ZnInON [P3m1], (20-21) surface by r2SCAN+rVV10 → E_surf 1.53 J/m²
Co2Ni5 intermetallic [#15], (201) surface plane by DFT-r2SCAN → E_surf 2.16 J/m²
Li15TlTa16O48 [P-1], (001) surface by DFT-r2SCAN → E_surf 0.40 J/m²
Sn5Te7 (tin telluride) [#12], (10-2) surface plane by r2SCAN+rVV10 → E_surf 0.32 J/m²
Ag1 Al1 P2 Se6(001) [#5] by r2SCAN+rVV10 → E_surf 0.14 J/m²
P2 Te4 Zr5(0001) [#166] by r2SCAN+rVV10 → E_surf 0.19 J/m²
Ba1 O2 Pb2 Te1(100) [#11] by r2SCAN+rVV10 → E_surf 0.27 J/m²
PbTe2 (lead telluride) [#140], (101) surface plane by r2SCAN+rVV10 → E_surf 0.39 J/m²
ordered Mg0.5Zn0.5O(120) [#26] by DFT-r2SCAN → E_surf 1.32 J/m²
HfCrCo [Amm2], (100) surface by DFT-r2SCAN → E_surf 2.44 J/m²
Pr2Pt3 [Cmce], (111) surface by DFT-r2SCAN → E_surf 1.23 J/m²
layered LiCoO2(0001), spin-paired calculation by DFT-r2SCAN → E_surf 1.24 J/m²
MgZr2In3 intermetallic [#65], (001) surface plane by DFT-r2SCAN → E_surf 1.43 J/m²
SrInReO6 (strontium indium rhenium oxide) [#163], (11-24) surface plane by DFT-r2SCAN → E_surf 0.73 J/m²
rock-salt SnAs(111) by r2SCAN+rVV10 → E_surf 0.53 J/m²
inverse spinel MgFe2O4(210) [#91] by r2SCAN+U → E_surf 1.61 J/m²
KGaTe2 (potassium gallium telluride) [#122], (101) surface plane by DFT-r2SCAN → E_surf 0.25 J/m²
Tb2AgZn intermetallic [#123], (102) surface plane by r2SCAN+rVV10 → E_surf 1.30 J/m²
CuSbSe [Pmn21], (110) surface by DFT-r2SCAN → E_surf 0.25 J/m²
Sr3In2UO9 (strontium indium uranium oxide) [#14], (001) surface plane by DFT-r2SCAN → E_surf 1.12 J/m²
AlGe (aluminum germanide) [#14], (010) surface plane by DFT-r2SCAN (remark: perhaps lowered by a distortion) → E_surf 0.64 J/m²
HgPb4 intermetallic [#166], (01-15) surface plane by DFT-r2SCAN (remark: perhaps lowered by a distortion) → E_surf 0.26 J/m²
wurtzite InN(20-21) [#186] by DFT-r2SCAN → E_surf 1.73 J/m²
Ge1 La2 Ni4 P3(103) [#99], spin-paired calculation by DFT-r2SCAN → E_surf 0.94 J/m²